Calculated properties

With PBE0-D3(BJ), we obtain for the gas-phase reaction GaH2(OiPr) → GaH2(OH) + propene a magnitude of the imaginary vibrational frequency at the first-order saddle point of 1828 cm-1, a d$_{TS}$(C-H), breaking bond of 1.381 Å, a d$_{TS}$(O-C), breaking bond of 1.914 Å and a TS O-H bond distance (bond being made) of 1.257 Å.
With PBE0-D3(BJ), we obtain for the gas-phase reaction Be(OEt)2 → BeH(OEt) + MeCHO a magnitude of the imaginary vibrational frequency at the first-order saddle point of 236 cm-1, a d$_{TS}$(C-H), breaking bond of 2.257 Å, a d$_{TS}$(Be-O), breaking bond of 1.704 Å and a TS Be-H bond distance (bond being made) of 1.396 Å.
With PBE0-D3(BJ), we obtain for the gas-phase reaction Al(N(CH3)2)2(CH3O) → AlH(N(CH3)2)(CH3O) + CH3NCH2 an abs(ν$_{imag}$) at the TS of 541 cm-1, a d$_{TS}$(C-H), breaking bond of 1.771 Å, a d$_{TS}$(Al-N), breaking bond of 1.964 Å and an Al···H distance in the TS geometry (bond making) of 1.717 Å.
With PBE0-D3(BJ), we obtain for the gas-phase reaction Te(SiMe3)2 + H2O → Te(SiMe3)(OH) + SiHMe3 a magnitude of the imaginary vibrational frequency at the first-order saddle point of 1611 cm-1, a d$_{TS}$(O-H), breaking bond of 1.231 Å, a d$_{TS}$(Te-Si), breaking bond of 3.089 Å, a TS Si-H bond distance (bond being made) of 1.841 Å and a TS Te-O bond distance (bond being made) of 2.203 Å.
With PBE0-D3(BJ), we obtain for the gas-phase reaction SiH2I2 + H2O → SiHI2(OH) + H2 a magnitude of the imaginary vibrational frequency at the first-order saddle point of 1380 cm-1, a d$_{TS}$(O-H), breaking bond of 1.139 Å, a d$_{TS}$(Si-H), breaking bond of 1.699 Å, an interatomic distance of the forming hydrogen-hydrogen bond in the transition structure of 1.135 Å and a TS Si-O bond distance (bond being made) of 1.803 Å.
With ωB97M-V, we obtain for the gas-phase reaction BMe2(nPr) → BHMe2 + propene a magnitude of the imaginary vibrational frequency at the first-order saddle point of 311 cm-1, a d$_{TS}$(C-H), breaking bond of 1.819 Å, a d$_{TS}$(B-C), breaking bond of 1.818 Å and a TS B-H bond distance (bond being made) of 1.235 Å.
Calculations on the gas-phase reaction TiCp(OMe)3 + SiH4 → TiCpH(OMe)2 + SiH3(OMe) with PBE0-D3(BJ) yield a magnitude of the imaginary vibrational frequency at the first-order saddle point of 228 cm-1, a d$_{TS}$(Si-H), breaking bond of 1.610 Å, a d$_{TS}$(Ti-O), breaking bond of 2.013 Å, a TS Ti-H bond distance (bond being made) of 1.916 Å and a TS O-Si bond distance (bond being made) of 1.828 Å.
With PBE0-D3(BJ), we obtain for the gas-phase reaction PEt3 + HF → PEt2F + C2H6 a magnitude of the imaginary vibrational frequency at the first-order saddle point of 676 cm-1, a d$_{TS}$(F-H), breaking bond of 1.384 Å, a d$_{TS}$(P-C), breaking bond of 2.388 Å, a TS C-H bond distance (bond being made) of 1.226 Å and a TS P-F bond distance (bond being made) of 2.132 Å.
With PBE0-D3(BJ), we obtain for the gas-phase reaction Nb(OEt)5 → Nb(OH)(OEt)4 + C2H4 a magnitude of the imaginary vibrational frequency at the first-order saddle point of 1494 cm-1, a d$_{TS}$(C-H), breaking bond of 1.270 Å, a d$_{TS}$(O-C), breaking bond of 2.108 Å and a TS O-H bond distance (bond being made) of 1.458 Å.
With PBE0-D3(BJ), we obtain for the gas-phase reaction Mo(iPr-amd)3 + H2 → MoH(iPr-amd)2 + HiPr-amd (iPr-amd: N,N'-diisopropylacetamidinato) a magnitude of the imaginary vibrational frequency at the first-order saddle point of 223 cm-1, a R(H-H) at the transition state, bond breaking of 0.770 Å, a d$_{TS}$(Mo-N), breaking bond of 2.878 Å, a TS N-H bond distance (bond being made) of 2.055 Å and a TS Mo-H bond distance (bond being made) of 2.244 Å.
With PBE0-D3(BJ), we obtain for the gas-phase reaction SiCl3N(C(CH3)(NCH3))(CH3) → CH3NC(CH3)NCH2 + SiHCl3 an abs(ν$_{imag}$) at the TS of 503 cm-1, a d$_{TS}$(C-H), breaking bond of 1.704 Å, a d$_{TS}$(Si-N), breaking bond of 2.957 Å and a Si···H distance in the TS geometry (bond making) of 1.539 Å.
Calculations on the gas-phase reaction Hf(iBu)Cl3 → HfHCl3 + Me2C=CH2 with PBE0-D3(BJ) yield a magnitude of the imaginary vibrational frequency at the first-order saddle point of 245 cm-1, a d$_{TS}$(C-H), breaking bond of 1.803 Å, a d$_{TS}$(Hf-C), breaking bond of 2.430 Å and a TS Hf-H bond distance (bond being made) of 1.837 Å.
With PBE0-D3(BJ), we obtain for the gas-phase reaction HfCp2Cl2 + HF → HfCp2FCl + HCl a magnitude of the imaginary vibrational frequency at the first-order saddle point of 136 cm-1, a d$_{TS}$(F-H), breaking bond of 1.086 Å, a d$_{TS}$(Hf-Cl), breaking bond of 3.011 Å, a TS Cl-H bond distance (bond being made) of 1.596 Å and a TS Hf-F bond distance (bond being made) of 2.174 Å.
With PBE0-D3(BJ), we obtain for the gas-phase reaction Te(OMe)2 + NH3 → Te(NH2)(OMe) + MeOH a magnitude of the imaginary vibrational frequency at the first-order saddle point of 248 cm-1, a d$_{TS}$(N-H), breaking bond of 1.485 Å, a d$_{TS}$(Te-O), breaking bond of 2.234 Å, a TS O-H bond distance (bond being made) of 1.060 Å and a TS Te-N bond distance (bond being made) of 2.214 Å.
With PBE0-D3(BJ), we obtain for the gas-phase reaction TiCp2Cl2 + HF → TiCpFCl2 + CpH a magnitude of the imaginary vibrational frequency at the first-order saddle point of 855 cm-1, a d$_{TS}$(F-H), breaking bond of 1.223 Å, a d$_{TS}$(Ti-C), breaking bond of 3.691 Å, a TS C-H bond distance (bond being made) of 1.328 Å and a TS Ti-F bond distance (bond being made) of 1.945 Å.
With PBE0-D3(BJ), we obtain for the gas-phase reaction Ge(OMe)4 + NH3 → Ge(NH2)(OMe)3 + MeOH a magnitude of the imaginary vibrational frequency at the first-order saddle point of 1079 cm-1, a d$_{TS}$(N-H), breaking bond of 1.237 Å, a d$_{TS}$(Ge-O), breaking bond of 2.066 Å, a TS O-H bond distance (bond being made) of 1.245 Å and a TS Ge-N bond distance (bond being made) of 1.949 Å.